- zinc-blende AlAs in F-43m, #216, vacancy–hydrogen complex (V_As–H_i), charge 0, C2v symmetry, atom: the defect's H, with 2 Al as neighbours: r2SCAN (remark: the cell may be too small; may depend on the cell's size and k-points) angle between two H–Al bonds at the central hydrogen atom 165 degrees